- the aqueous cleavage of the Si-O bond of Si(OH)3-OGa(OH)2(H2O) (a cluster model of a silicate of Ga) by HF with H3O⁺, 3 further explicit waters, etchant at 1 mol/L, its parts already together, associative path: r2SCAN-D4/SMD//B3LYP-D4 (remark: this method missed its lab check; includes the metal's uptake of water; the metal may hold too few waters; forms with a further bridge, which can be much lower, were left out) Gibbs free energy of the reactant complex relative to the separated reactants at 25 °C -27.9 kJ/mol, free energy of TS1 (Si–F formation with H transfer) relative to the isolated reactants at 25 °C 23.8 kJ/mol, relative free energy ΔG of the adduct IM1 at 25 °C (separated reactants taken as zero) 12.9 kJ/mol, G(TS2, 2 H transfers) − G(separated reactants) at 25 °C 7.8 kJ/mol, Gibbs free energy of the second intermediate (adduct) relative to the separated reactants at 25 °C -4.0 kJ/mol, ΔG‡ of TS3 (step with 2 H transfers) with respect to the separated reactants at 25 °C 7.5 kJ/mol
- Si–O bond cleavage in SiF3-OSi(OH)3 (SiO2 cluster model) by HF2⁻ and NH4⁺ in aqueous solution, 3 further explicit waters, etchant at 1 mol/L, its parts already together, associative path: ωB97M-V/SMD//B3LYP-D4 (remark: this method missed its lab check) Gibbs free energy of the reactant complex relative to the separated reactants at 25 °C 8.7 kJ/mol, free energy of TS1 (Si–F formation with H transfer) relative to the isolated reactants at 25 °C 13.6 kJ/mol, relative free energy ΔG of the adduct IM1 at 25 °C (separated reactants taken as zero) -23.6 kJ/mol, ΔG(separated reactants → TS2) for Si–F bond formation with transfer of H at 25 °C -6.8 kJ/mol, Gibbs free energy of the second intermediate (adduct) relative to the separated reactants at 25 °C -32.0 kJ/mol, Int3 adduct free energy vs. free reactants (25 °C) -41.1 kJ/mol
- Y-O bond breaking by aqueous HF/H3O⁺ etchant in the Y(OH)2(H2O)-OSi(OH)3 cluster model of Y silicate, 3 further explicit waters, etchant at 1 mol/L, its parts already together, a path on which the metal first binds the new group: ωB97M-V/C-PCM//B3LYP-D4 (remark: this method missed its lab check; includes the metal's uptake of water; the metal may hold too few waters; forms with a further bridge, which can be much lower, were left out) Gibbs free energy of the reactant complex relative to the separated reactants at 25 °C -165.2 kJ/mol, ΔG‡(TS1) vs. separated reactants (Y–F formation, 25 °C) -159.9 kJ/mol, ΔG of the first intermediate (bond unbroken, new non-aqua ligand on the metal) vs. separated reactants at 25 °C -229.8 kJ/mol, Gibbs free energy of the second intermediate (bond intact, new non-water ligand on the metal) relative to the separated reactants at 25 °C -157.1 kJ/mol, Gibbs free energy of the product complex relative to the separated reactants at 25 °C -158.3 kJ/mol
- breaking of the Si-O bond in a cluster model of SiO2, Si(OSiH3)F2-OSiH3, on reaction with HF2⁻ in the aqueous phase, 3 further explicit waters, etchant at 1 mol/L, associative path: ωB97M-V/SMD//B3LYP-D4 (remark: this method missed its lab check) Gibbs free energy of the reactant complex relative to the separated reactants at 25 °C 22.4 kJ/mol, relative free energy ΔG of the adduct IM1 at 25 °C (separated reactants taken as zero) 0.6 kJ/mol, relative free energy ΔG of transition state 2 (Si–F bond making accompanied by 3 H transfers) at 25 °C with the separated reactants taken as zero 23.1 kJ/mol, Gibbs free energy of the second intermediate (adduct) relative to the separated reactants at 25 °C -6.4 kJ/mol, Int3 adduct free energy vs. free reactants (25 °C) -7.6 kJ/mol, free energy at 25 °C of the third activated complex (cleavage of the Si-O bond) with the separated reactants taken as zero 2.3 kJ/mol
- the aqueous cleavage of the Ge-Ge bond of GeH(OH)2-GeH3 (a cluster model of germanium) by HF2⁻, 3 further explicit waters, etchant at 1 mol/L, associative path: LC-ωPBE-D3(BJ)/SMD//B3LYP-D4 (remark: this method missed its lab check) Gibbs free energy of the reactant complex relative to the separated reactants at 25 °C 25.2 kJ/mol, ΔG‡(TS1) vs. separated reactants (Ge–F formation, 25 °C) 46.0 kJ/mol, relative free energy ΔG of the adduct IM1 at 25 °C (separated reactants taken as zero) 41.0 kJ/mol, free energy of the Ge–Ge cleavage transition state TS2 at 25 °C relative to the reactants at infinite separation 142.3 kJ/mol, free energy of intermediate 2, with the bond cleaved and a new group on the centre, relative to the isolated reactants at 25 °C 135.6 kJ/mol, ΔG‡ of TS3 (step with 2 H transfers) with respect to the separated reactants at 25 °C 132.9 kJ/mol
- H3O⁺-promoted hydrolysis of the Si–O bond of the SiGe oxide model cluster Si(OH)3-OGe(OH)3 in water, 3 further explicit waters, etchant at 1 mol/L, associative path: r2SCAN-D4/SMD//B3LYP-D4 (remark: this method missed its lab check; probably too high, as the hydronium must stay beside the bond) Gibbs free energy of the reactant complex relative to the separated reactants at 25 °C 15.3 kJ/mol, free energy of TS1 (Si–O formation with H transfer) relative to the isolated reactants at 25 °C 72.6 kJ/mol, relative free energy ΔG of the adduct IM1 at 25 °C (separated reactants taken as zero) 72.9 kJ/mol, Gibbs free energy of the second intermediate (adduct) relative to the separated reactants at 25 °C 79.5 kJ/mol, Gibbs free energy of the product complex relative to the separated reactants at 25 °C 31.4 kJ/mol
- Si(SiH3)2(OH)-H + F⁻ (aqueous Si-H cleavage, Si cluster model), 3 further explicit waters, etchant at 1 mol/L, associative path: ωB97M-V/C-PCM//B3LYP-D4 (remark: this method missed its lab check) Gibbs free energy of the reactant complex relative to the separated reactants at 25 °C 21.7 kJ/mol, ΔG‡(TS1) vs. separated reactants (Si–F formation, 25 °C) 37.8 kJ/mol, ΔG(separated reactants → intermediate adduct) at 25 °C 25.7 kJ/mol, G(TS2) − G(separated reactants) for Si–H cleavage with 2 H transfers at 25 °C 74.8 kJ/mol, Gibbs free energy of the product complex relative to the separated reactants at 25 °C -47.2 kJ/mol
- aqueous cleavage of the Si-Ge bond of Si(OSiH3)(GeH3)2-GeH3 (a cluster model of SiGe under its native oxide) by F⁻, 3 further explicit waters, etchant at 1 mol/L, associative path: ωB97M-V/SMD//B3LYP-D4 (remark: this method missed its lab check) Gibbs free energy of the reactant complex relative to the separated reactants at 25 °C 36.2 kJ/mol, ΔG‡(TS1) vs. separated reactants (Si–F formation, 25 °C) 64.5 kJ/mol, relative free energy ΔG of the adduct IM1 at 25 °C (separated reactants taken as zero) 36.5 kJ/mol, free energy of intermediate 2, with the bond cleaved and a new group on the centre, relative to the isolated reactants at 25 °C 35.8 kJ/mol, ΔG(25 °C) for separated reactants → TS3 (H transfer accompanying Si–O formation) 59.4 kJ/mol, Gibbs free energy of the product complex relative to the separated reactants at 25 °C -48.5 kJ/mol
- cleavage of the Si–Br bond in Si(SiH3)3–Br (a cluster model of halogen-etched silicon) by HF in aqueous solution, 2 further explicit waters, etchant at 1 mol/L, associative path: r2SCAN-D4/SMD//B3LYP-D4 (remark: this method missed its lab check) Gibbs free energy of the reactant complex relative to the separated reactants at 25 °C 30.0 kJ/mol, free energy of TS1 (Si–F formation with H transfer) relative to the isolated reactants at 25 °C 30.4 kJ/mol, ΔG(separated reactants → intermediate adduct) at 25 °C 15.4 kJ/mol, ΔG(TS2, Si–Br cleavage + H transfer) vs. separated reactants at 25 °C 45.9 kJ/mol, Gibbs free energy of the product complex relative to the separated reactants at 25 °C 1.6 kJ/mol
- the aqueous cleavage of the Si-H bond of Si(OSiH3)(SiH3)(OH)-H (a cluster model of silicon with oxygen) by F⁻, 3 further explicit waters, etchant at 1 mol/L, associative path: LC-ωPBE-D3(BJ)/SMD//B3LYP-D4 (remark: this method missed its lab check) Gibbs free energy of the reactant complex relative to the separated reactants at 25 °C 29.4 kJ/mol, ΔG‡(TS1) vs. separated reactants (Si–F formation, 25 °C) 45.7 kJ/mol, ΔG(separated reactants → intermediate adduct) at 25 °C 30.1 kJ/mol, G(TS2) − G(separated reactants) for Si–H cleavage with 2 H transfers at 25 °C 76.1 kJ/mol, Gibbs free energy of the product complex relative to the separated reactants at 25 °C -62.3 kJ/mol
- water attack on cluster-modeled SnO2 (Sn(OH)3-OSn(OH)3) with Sn-O bond rupture in aqueous solution, 2 further explicit waters, in pure water, hydrolysis: PBE0-D3(BJ)/SMD//B3LYP-D4 (remark: this method missed its lab check; includes the metal's uptake of water; the metal may hold too few waters; forms with a further bridge, which can be much lower, were left out) Gibbs free energy of the reactant complex relative to the separated reactants at 25 °C -59.9 kJ/mol, Gibbs free energy of the product complex relative to the separated reactants at 25 °C -26.3 kJ/mol
- Si-N bond scission by aqueous NH3 in SiF3-NHSiH3 (a model cluster for Si3N4), 3 further explicit waters, etchant at 1 mol/L, associative path: ωB97M-V/SMD//B3LYP-D4 (remark: this method missed its lab check) Gibbs free energy of the reactant complex relative to the separated reactants at 25 °C 46.6 kJ/mol, relative free energy ΔG of the adduct IM1 at 25 °C (separated reactants taken as zero) -35.2 kJ/mol, Gibbs free energy of the second transition state (H transfer) relative to the separated reactants at 25 °C 2.2 kJ/mol, Gibbs free energy of the second intermediate (adduct) relative to the separated reactants at 25 °C -16.0 kJ/mol, ΔG(isolated reactants → TS3) at 25 °C with the Si-N bond forming in TS3 13.7 kJ/mol, Int3 adduct free energy vs. free reactants (25 °C) -38.8 kJ/mol